Computed values

Calculations on the reaction [C4H9S]* + TiCl4 → Cl* + [C4H9S]TiCl3 at a full inhibitor layer of butanethiol (bound by BuSH → C4H9S* + ½ H2; 5.7 per nm²), less one molecule per cell, on clean Ru(0001) (1.57 nm² cell, gas at 10 Pa) with transition-state theory on r2SCAN+rVV10 (remark: not checked against measurements; each molecule is taken to wait as the bound ion; from a constrained structure, not a true saddle; the adsorbed precursor is ionized, so this holds only at about one per cell; the products lie above the transition state; the top may be a constrained point on the way into the layer; with estimated vibrations) yield a base-10 logarithm of the Arrhenius A factor for reaction from the adsorbed precursor state in s⁻¹ at 250 °C of 12.1 and a log k (base 10, k in s⁻¹) for the surface reaction from the adsorbed state at 250 °C of 4.5.

With ωB97M-V//r2SCAN+rVV10, we obtain for EtOH adsorbed on bare β-Si3N4(0001) (coverage 0.67 per nm², intact) (remark: not checked against measurements; the surface is metastable, as it has a lower form; at best metastable, as a reacted form is lower in r2SCAN+rVV10) an E$_{ads}$ (negative for stable adsorption) of -0.52 eV.

With r²SCAN, we obtain for Nb replacing Si in ordered Ge$_{0.25}$Si$_{0.75}$ (space group #115) (an ordered alloy, on the 2g site with 2 Si + 2 Ge neighbours at a mean 2.38 Å) (remark: the spin is unsure) a no. of unpaired electrons for defect charge +1 of 0.0, a no. of unpaired electrons for defect charge 0 of 1, a no. of unpaired electrons for defect charge -1 of 2, a μ_Nb in the PAW sphere at defect charge state q = 0 of 0.67 μB and a μ_Nb in the PAW sphere at defect charge state q = -1 of 1.17 μB.

Calculations on the 6-cation-layer free-standing (001) slab of C2/m θ-Al$_{2}$O$_{3}$ (indexed on a 11.8 × 2.9 × 5.6 Å cell, 2×1 cell, with 3 H2O taken up on each face per 34 Å² cell) with r2SCAN+rVV10 (remark: not checked against measurements; some molecules are loosely bound and turn easily; sensitive to the arrangement of H) yield an average M–O_3c bond length at the lower-vacuum-level surface of 1.79 angstrom, an average Bader charge of O bonded to 3 cations at the surface with the lower vacuum level of -1.66 e, an average M–O_4c bond length at the lower-vacuum-level surface of 1.93 angstrom, an average Bader charge of O bonded to 4 cations at the surface with the lower vacuum level of -1.68 e, a mean bond distance of OH attached to 1 cation on the side with the lower vacuum level of 1.74 angstrom and an average net Bader charge of OH with 1 cation neighbor at the lower-vacuum-level surface of -0.81 e.

With RPBE//r2SCAN+rVV10, we obtain for AlN(10-10), with one OH on each top Al and one H on each top N, after adsorbing 6.5 HCl per nm² (0.93 nm² cell) (remark: a rebuilt layer, which a real surface needn't reach; the starting surface has a lower form) a shift of the vacuum level from the unmodified surface, relative to the potential deep in the slab of 0.70 eV.

With RPBE//rev-vdW-DF2, we obtain for the dissociation of SiBrCl* into SiCl* and Br* on the Si-terminated TiSi(210) surface (lattice parameters b < c < a) (remark: not checked against measurements) a reaction energy relative to isolated adsorbed species, without coadsorbate interactions of -0.04 eV.

Calculations on an O atom (bonded to 3 In and 1 Ga at 1.95 to 2.34 Å) in amorphous In-Ga-Zn oxide (In:Ga:Zn = 2:1:2) (defect-free, quenched sample 2) with HSE06 on r2SCAN geometries (remark: such values missed their lab check; a learned potential made the glass) yield an oxygen-17 quadrupolar coupling C_Q of -1.25 MHz.

Calculations on polar orthorhombic ZrO$_{2}$ whose cation sites are 3.12% Y and 3.12% Sc, with 1.56% of the O sites vacant to compensate (stress-free, one quasi-random Zr30YScO63 cell, lowest unconstrained path found for polarization reversal in 32 formula units) with HSE06 on r2SCAN+rVV10 geometries yield a computed band gap (at the transition state) of 5.26 eV.

Calculations on the aqueous equilibrium [GeF(OH)5]²⁻ + HF ⇌ [GeF2(OH)4]²⁻ + H2O with PBE0-D3(BJ)/SMD//B3LYP-D4 with 12 explicit outer waters (remark: not checked against measurements, and ωB97M-V/SMD's mean absolute error on binding constants is 1.8 log units) yield a base-10 logarithm of the equilibrium constant at 25 °C of 5.8.

With r2SCAN-D4//ωB97X-D3(BJ), we obtain for the gas-phase dissociative ionization e⁻ + SiH2(OiPr) → SiH2⁺ + OiPr + 2 e⁻ (remark: not checked against measurements) a thermochemical reaction threshold ΔE(0 K) of 12.79 eV.

With HSE06//r2SCAN+rVV10, we obtain for the removal of one surface atom as H2O(g) on aminated monoclinic HfO2(001), with 3.8 bridging NH2 and 3.8 bridging OH per nm², after adsorbing 5.7 HCl per nm² (1.05 nm² cell) (remark: not checked against measurements; a rebuilt layer, which a real surface needn't reach; an upper bound; the starting surface has a lower form) an E$_{rem}$, lowest value among the sites found, any ligands sourced from the surface of 1.58 eV.

With r2SCAN ΔSCF, we obtain for a Zn atom (with a share of the trapped electrons; neighbours O at 1.94, 1.96 and 2.12 Å; nearest metal In at 2.57 Å; 2.65 Å from the defect) at interstitial H (charge -1; as a hydroxyl; nearest metals Ga at 2.5 Å, Ga at 2.6 Å, Zn at 2.6 Å, In at 2.8 Å and Ga at 2.8 Å) in amorphous In-Ga-Zn oxide (In:Ga:Zn = 1:2:1) (remark: not checked against measurements; a learned potential made the glass; it may ionize in a larger cell; metals trap two of the electrons, and in HSE06 such forms are almost never as stable as charge +1; without the cell's charged background, about 0.2 eV higher per unit of positive charge) a XPS chemical shift ΔE$_{b}$ of the Zn 2p level relative to its mean in the defect-free film of -0.60 eV.

With PBE0-D3(BJ)//ωB97X-D3(BJ), we obtain for the gas-phase dissociation GaMe3(AsH3) → GaMe3 + AsH3 (remark: not checked against measurements) a bond dissociation energy at 0 K of 0.27 eV.

With r2SCAN+rVV10, we obtain for a pseudomorphically strained Mo thin film on an adsorbate-free ZrN(100) substrate a film strain from lattice mismatch, own BCC (100) reference (+ = tensile, − = compressive) of 3.0 %.

Calculations on F replacing O in InGaZnO$_{4}$ (space group #10) (Ga and Zn ordered in rows, charge +1, on the O site with 1 Zn at 1.98 Å and 3 In at 2.15 to 2.17 Å, atom: Zn with 4 O at 1.94 to 2.15 Å and 1 F at 2.15 Å, 2.2 Å from the defect) with HSE06 ΔSCF on r2SCAN geometries (remark: such values missed their lab check, which had only other elements) yield a Zn 2p core-level binding energy shift from the defect-free crystal of 0.58 eV.

Calculations on O trapped at a vacancy in Rh (space group Fm-3m) (O next to 3 Rh) with r²SCAN (remark: rough, from a coarse k-mesh) yield a defect relaxation volume of 0.4 Å^3.